Simulation summary

According to DFT (r2SCAN), an In atom (neighbours O at 2.04, 2.19, 2.20 and 2.26 Å; nearest metal Ga at 3.02 Å; 2.04 Å from the defect) at an O vacancy (charge +1; the missing O was bonded to 2 In and 1 Ga; nearest metals Ga at 1.8 Å, In at 2.0 Å, In at 2.9 Å, In at 3.3 Å and Zn at 3.3 Å) in amorphous mixed oxide of indium, gallium and zinc in the atomic proportions 3:1:1 (remark: not checked against measurements; a learned potential made the glass; this method's Ga and In couplings were 30 to 70% too small in two measured radicals; the isotropic part lacks core polarization; this form is never the stable one in HSE06) has a ¹¹⁵In isotropic hyperfine coupling constant of 1990 MHz, a smallest-magnitude principal value of the ¹¹⁵In hyperfine tensor of 1938 MHz, a ¹¹⁵In HFCC (intermediate-magnitude principal component) of 1942 MHz and an A_max(¹¹⁵In) (hyperfine principal value of largest magnitude) of 2090 MHz.
At the HISS level, interstitial hydrogen near the interfaces of SiO₂ with the two polar faces of GaN (z = 3.6 Å into the a-SiO₂ from interface 2, GaN N face (0001̄) against amorphous SiO₂, coordination 1 O (q = +1) and 1 Ga (q = -1)) (remark: one site in one model; shallow levels aren't counted; includes a wider rearrangement of the stack) shows an equilibrium charge state with E_F = E_VBM of GaN of 1 e and an equilibrium charge state with E_F at the conduction band edge of GaN of -1 e.
At the harmonic transition-state theory on rev-vdW-DF2 level, the reaction Ru(dmbd)(CO)* → Ru(CO)* + dmbd* on Ru(0001) (dmbd: 2,3-dimethylbutadiene) (remark: this method missed its lab check on barriers; no saddle, as the path falls straight to the products) shows a decadic logarithm of the forward rate coefficient in s⁻¹ at 200 °C of 5.8, a decadic logarithm of the forward rate coefficient in s⁻¹ at 300 °C of 6.9, a decadic logarithm of the forward rate coefficient in s⁻¹ at 400 °C of 7.7 and a log10 of the reverse rate constant in s⁻¹ at 300 °C, per site at unit coverages of 7.3.
At the PBE0-D3(BJ) level, the gas-phase reaction GaH2(NiPr2) → GaH3 + iPrN=CMe2 (remark: not checked against measurements) shows a 298 K reaction enthalpy of 122.0 kJ/mol and a ΔrS(298 K, 1 bar) of 173 J/(mol K).
According to HSE06 + one-dimensional multiphonon theory, a pair made of the hydrogen interstitial and phosphorus at the silicon position in β-N₄Si₃ [P6₃/m, No. 176] (total magnetization (μB): 0 for q = 0, 1 for q = -1) (remark: it has rearranged away from the named sites; one charge is never the lowest (negative U); from an extrapolated curve; such values missed their lab check badly, and real capture can be far faster) has a direct non-radiative multiphonon capture cross-section for electrons at room temperature, defect initially in charge state 0 of 1.5e-15 cm², a direct non-radiative multiphonon capture cross-section for electrons at 150 K, defect initially in charge state 0 of 1.9e-15 cm², a direct non-radiative multiphonon capture cross-section for electrons at 450 K, defect initially in charge state 0 of 1.4e-15 cm², a C_n (300 K, direct multiphonon capture, defect charge q = 0 before capture) of 2.1e-08 cm³/s and an activation energy of the electron capture cross-section near 300 K, charge state 0 of -0.01 eV.
At the r2SCAN+rVV10//rev-vdW-DF2 level, N₂* → 2 N* on Co/Si-terminated CoSi(100) (remark: the same calculation in rev-vdW-DF2 missed its lab check; the slab's lower magnetic state isn't used) shows an intrinsic activation energy of the surface step, from the adsorbed reactant of 2.65 eV and a transition-state energy relative to the gas-phase reactant of 1.54 eV.
According to transition-state theory on CCSD(T)//PBE0-D3(BJ), the gas-phase reaction Sb(SiMe3)3 + H2O → Sb(SiMe3)2(OH) + SiHMe3 (remark: not checked against measurements; the barrier from the reactants' complex may be much higher) has a lg(k′/s⁻¹) at 200 °C and 100 Pa coreactant partial pressure, pseudo-first-order of -23.1, a lg(k′/s⁻¹) at 300 °C and 100 Pa coreactant partial pressure, pseudo-first-order of -18.5 and a lg(k′/s⁻¹) at 400 °C and 100 Pa coreactant partial pressure, pseudo-first-order of -15.3.
At the optB88-vdW//rev-vdW-DF2 level, the reaction 1/2 [RhCl(PF3)2]2(g) → Rh(s) + 2 PF3(g) + Cl(g) (remark: this method missed its lab check, putting depositions too far uphill) shows an electronic energy change of the reaction, ΔE of 3.33 eV, a thermodynamic driving force as ΔG of reaction at 200 °C, each gas at 1 bar of 1.44 eV, a thermodynamic driving force as ΔG of reaction at 300 °C, each gas at 1 bar of 1.08 eV and a thermodynamic driving force as ΔG of reaction at 400 °C, each gas at 1 bar of 0.73 eV.
According to detailed balance with unit sticking on optB88-vdW//rev-vdW-DF2, the cyclo-C(CH₃)CH₂CH₂CHCHCH adsorption structure on Mo(110) (remark: the same calculation in rev-vdW-DF2 missed its lab check on binding energies) has a log10(k_des/s⁻¹) at 200 °C of -7.5, a log10(k_des/s⁻¹) at 300 °C of -2.9 and a log10(k_des/s⁻¹) at 400 °C of 0.3.
At the r2SCAN+rVV10 level, H₂O on an otherwise clean Ag(111) surface (non-dissociative adsorption, θ = 0.87 nm⁻²) shows an adsorbate net charge from Bader analysis of 0.00 e and an adsorbate-induced work-function shift, Δφ of -0.28 eV.
At the PBEsol ΔSCF on r2SCAN geometries level, As on Si's site next to Zn on Si's site in diamond cubic Si [Fd-3m] (charge -1, atom: Si with 1 Zn at 2.34 Å and 3 Si at 2.34 Å, 2.3 Å from the defect) (remark: such values missed their lab check; one k-point can split like atoms by about 0.3 eV; the frozen core may make Si's shifts 10 to 20% too large) shows a Si 2p core-level binding energy shift from the defect-free crystal of -0.91 eV.
At the r2SCAN+rVV10 level, bis(tert-butylimido)bis(dimethylamido)molybdenum adsorbed on a full inhibitor layer of butanethiol (bound by BuSH → C4H9S* + ½ H2; 5.6 per nm²), less one molecule per cell, on clean TiN(100) (1.78 nm² surface unit cell) (remark: not checked against measurements; its electronic state is in doubt; the reference layer relaxed to a lower form) shows a molecular adsorption energy (negative if bound) of -0.72 eV.
At the HSE06 on r2SCAN geometries level, an H atom (of a hydroxyl; nearest O at 0.974 and 2.29 Å; its O has Ga at 1.92 Å (which has 4 O), Zn at 1.96 Å (4 O), Zn at 2.39 Å (5 O)) at interstitial H (charge +1; as a hydroxyl; nearest metals Zn at 2.3 Å, Ga at 2.4 Å, Zn at 2.8 Å, Zn at 2.9 Å and Zn at 3.1 Å) in amorphous InGaZnO4 of low density (5.53 g/cm³) (remark: such values missed their lab check, which had only other elements; a learned potential made the glass) shows a C_Q(²H) of 0.275 MHz and an electric-field-gradient (EFG) asymmetry η of 0.07.
According to r2SCAN+rVV10, the reaction Si-H* + MoOCl4 → Si-Cl* + MoHOCl3 on α-cristobalite SiO₂(101) surface with 4.9 Si-H groups per nm² (1.63 nm² surface unit cell) has a Si–Cl separation at the saddle point for the bond that forms of 2.50 Å, a Mo–H separation at the saddle point for the bond that forms of 1.85 Å, a Si–H separation at the saddle point for the bond that breaks of 1.61 Å, a Mo–Cl separation at the saddle point for the bond that breaks of 2.58 Å, a lower bound on the saddle-point imaginary frequency of 96 cm⁻¹ and a zero-point energy correction to the transition-state energy relative to the separated reactants of -0.01 eV.
At the DFT (r2SCAN) level, the 19 non-hydroxyl O atoms (those within 4 Å of the defect) at an O vacancy holding two H (charge +2; as one H on metal and a hydroxyl; the missing O was bonded to 4 Zn; nearest metals Zn at 2.1 Å, Zn at 2.2 Å, Zn at 2.3 Å, Zn at 2.8 Å and Zn at 3.7 Å) in amorphous GaZnO_x (Ga/Zn = 1/5) (remark: not checked against measurements; a learned potential made the glass; without the cell's charged background, about 0.2 eV higher per unit of positive charge) shows a mean initial-state ΔE_B(O 1s) relative to the same atoms with no defect of 0.19 eV.
According to harmonic transition-state theory on rev-vdW-DF2, CNH_ads → CN_ads + H_ads on silicon-terminated tetragonal WSi₂(112) (remark: this method missed its lab check on barriers; the surface itself rearranges) has a decadic logarithm of the forward rate coefficient in s⁻¹ at 200 °C of 4.0, a decadic logarithm of the forward rate coefficient in s⁻¹ at 300 °C of 5.9 and a decadic logarithm of the forward rate coefficient in s⁻¹ at 400 °C of 7.2.